Calculated properties

HSE06+D3(BJ) predicts that an O vacancy near the interface of amorphous Al<sub>2</sub>O<sub>3</sub> on monolayer WSe<sub>2</sub> (z = 2.5 Å into a-Al<sub>2</sub>O<sub>3</sub> (z = 0 at interface 2), bonding neighbors: 3 Al) (remark: one site in one model; one charge is only metastable; this method missed its lab check) has a vertical level above valence band of monolayer WSe2 (charge +1 to 0) of 1.33 eV, a relaxation energy after the vertical transition (charge +1 to 0) of 1.40 eV and a mass-weighted displacement ΔQ between the charge states (+1/0) of 2.6 amu^½ Å.